Simulation summary

revPBE+D3 gives orthorhombic NGO (remark: the highest polar mode's) a TO phonon wavenumber at the Brillouin zone centre of 574 cm⁻¹.
RPBE predicts that rhombohedral chromium(III) bromide (remark: it relaxed far from the starting structure; the highest polar mode's) has a TO phonon wavenumber at the Brillouin zone centre of 279 cm⁻¹.
vdW-DF-cx predicts that CsCl-type thallium(I) bromide (Pm-3m) has a TO phonon wavenumber at the Brillouin zone centre of 46.3 cm⁻¹. Experiment gives it a zone-centre TO phonon of 43 cm⁻¹ (table mostly at 300 K).
r2SCAN+D4 predicts that zinc-blende ZnS has a TO phonon wavenumber at the Brillouin zone centre of 279 cm⁻¹. Experiment gives it a zone-centre TO phonon of 278 cm⁻¹ (zincblende, Raman).
RPBE gives wolframite-type magnesium tungsten oxide (remark: the highest polar mode's) a TO phonon wavenumber at the Brillouin zone centre of 825 cm⁻¹.
PBE+D3 predicts that rock-salt PbSe (Fm-3m) has a TO phonon wavenumber at the Brillouin zone centre of 53.1 cm⁻¹. Measurements on it find a zone-centre TO phonon of 44 cm⁻¹ (300 K).
rev-vdW-DF2 gives YbTe (Fm-3m) a TO phonon wavenumber at the Brillouin zone centre of 120 cm⁻¹. In the lab, it shows a zone-centre TO phonon of 98 cm⁻¹ (IR).
revPBE predicts that Ca(OH)2 (P-3m1) (remark: the highest polar mode's) has a TO phonon wavenumber at the Brillouin zone centre of 3743 cm⁻¹.
r2SCAN predicts that ceria (cerium dioxide) has a TO phonon wavenumber at the Brillouin zone centre of 267 cm⁻¹. Experimentally, CeO2 (Fm-3m) has a zone-centre TO phonon of 275 cm⁻¹ (fluorite).
HSEsol gives rock-salt europium(II) telluride (Fm-3m) a TO phonon wavenumber at the Brillouin zone centre of 107 cm⁻¹. Experimentally, EuTe (Fm-3m) has a zone-centre TO phonon of 102.3 cm⁻¹ (IR measurements).
PBE predicts that Ruddlesden-Popper strontium orthotitanate (remark: the highest polar mode's) has a TO phonon wavenumber at the Brillouin zone centre of 517 cm⁻¹.
vdW-DF3-opt2 gives magnesium silicide (Fm-3m) a TO phonon wavenumber at the Brillouin zone centre of 276 cm⁻¹. As measured, it has a zone-centre TO phonon of 271 cm⁻¹ (300 K, dispersive Fourier reflection spectroscopy).
optB88-vdW gives zinc-blende indium(III) antimonide (F-43m) a TO phonon wavenumber at the Brillouin zone centre of 166 cm⁻¹. As measured, InSb (F-43m) has a zone-centre TO phonon of 185 cm⁻¹ (zincblende, k = 0).
PBE gives cubic aluminum antimonide a TO phonon wavenumber at the Brillouin zone centre of 304 cm⁻¹. In experiments on it, the zone-centre TO phonon is 317 cm⁻¹ (zincblende, single crystal, 300 K, Raman scattering).
revPBE+D3 gives lanthanum vanadate (P21/c) (remark: the highest polar mode's) a TO phonon wavenumber at the Brillouin zone centre of 861 cm⁻¹.
MS2 gives diamond-cubic germanium a TO phonon wavenumber at the Brillouin zone centre of 297 cm⁻¹ and a long-wavelength LO phonon frequency ω_LO of 297 cm⁻¹. Experiment gives it a zone-centre TO phonon of 9.02 THz (diamond) and a zone-centre LO phonon of 301 cm⁻¹ (diamond, 298 K).